Computed values

| compound | space group | system | method | result | measured |
|---|---|---|---|---|---|
| NSc$_{3}$Sn(110) slab | Pm-3m, cubic | - | DFT (PBEsol) | surface energy 1.68 J/m2 | - |
| AlBCs$_{2}$O$_{8}$Ti$_{2}$ | Pna2$_{1}$, orthorhombic | - | DFT (r2SCAN) | net moment 0.00 μB/atom | - |
| Co$_{2}$MgO$_{4}$ | Fd-3m, cubic | temperature: 300, mass of: Co, mass: 27.0 | Boltzmann equation in r2SCAN, with Co's mass set to 27 | mean lattice thermal conductivity at 300 K by the Boltzmann equation in r2SCAN, with one element's mass changed 60.72 W/(m K); lattice thermal conductivity in its best direction at 300 K by the Boltzmann equation in r2SCAN, with one element's mass changed 60.72 W/(m K); lattice thermal conductivity in its worst direction at 300 K by the Boltzmann equation in r2SCAN, with one element's mass changed 60.72 W/(m K); ratio of the best direction's lattice thermal conductivity to the worst's at 300 K by the Boltzmann equation in r2SCAN, with one element's mass changed 1.00; mean lattice thermal conductivity with one isotope of each element at 300 K by the Boltzmann equation in r2SCAN, with one element's mass changed 61.85 W/(m K); mean width of the phonons, as a share of their frequency, at 300 K by the Boltzmann equation in r2SCAN, with one element's mass changed 0.40 % | - |
| hexagonal CW | - | - | DFT (r2SCAN) | shear modulus 297 GPa; Young's modulus 715 GPa | shear modulus 265 GPa, Young's modulus 710 GPa |
| GaPS₂Se₂ | C2 | - | r2SCAN+rVV10 | shear modulus 18 GPa; Young's modulus 45 GPa | - |
| N$_{2}$RbTa | I-42d, tetragonal | - | Meep, on r2SCAN with the gap of HSE06 | wire-grid extinction ratio at 248 nm 23.8 dB; wire-grid transmittance at 248 nm 44 % | - |
| Tl6TeO12 | R-3 | - | r2SCANh | computed least direct gap 0.75 eV; computed band gap with spin-orbit coupling 0.75 eV; density 10.06 g/cm³; energy above competing phases -26 meV/atom | - |
| PtSSe | P3m1, trigonal | - | r2SCAN+rVV10 | density 8.55 g/cm³; energy above competing phases 11 meV/atom; cohesive energy 4.37 eV/atom | - |
| Ba$_{2}$InS$_{6}$U | P2$_{1}$/c, monoclinic | - | DFT (r2SCAN) | computed band gap 1.24 eV | - |
| CoCrGa$_{2}$ | P2$_{1}$/c, monoclinic | double counting: fixed, bands: r2scan, kelvin: 600 | r2SCAN+DMFT at 600 K with a fixed double counting, paramagnetic, with an assumed rate for phonons | resistivity at 600 K by DMFT 168 μΩ cm; Seebeck coefficient at 600 K by DMFT -4 μV/K | - |
| Ca2AsS | R-3m | start: PBEsol | G₀W₀@PBEsol | lifetime of electrons at 2 eV by G0W0 from PBEsol 13.2 fs; inelastic mean free path of electrons at 2 eV by G0W0 from PBEsol 7.8 nm; lifetime of holes at 2 eV by G0W0 from PBEsol 2.6 fs; inelastic mean free path of holes at 2 eV by G0W0 from PBEsol 0.6 nm; inelastic mean free path of electrons at 5 eV by G0W0 from PBEsol 1.2 nm | - |
| S$_{2}$SeZr | P2$_{1}$/m, monoclinic | carriers: holes | hybrid DFT (HSE06) | hole mass in HSE06, in the lightest direction 0.20 mₑ; hole mass in HSE06, in the heaviest direction 5.64 mₑ; assured density-of-states mass of the holes in HSE06 0.91 mₑ; complexity factor of the holes in HSE06 2.6; assured complexity factor of the holes in HSE06 2.6; least vertical distance from the holes' band to the next, near its edge, in HSE06 0.36 eV | - |